Computed values

Formula & Symmetry & Case & Theory & Result \\
\hline
HfTiSi4 & Amm2 & Ta substituting for Hf, 1 in 9 & PET-OMat-S (machine-learned potential) & substitution energy E$_{sub}$ 0.7 eV \\
hafnium vanadium sulfide (HfVS$_{4}$) & P2/m & - & PBE+D3(BJ) & atomic volume 19 Å^3/atom \\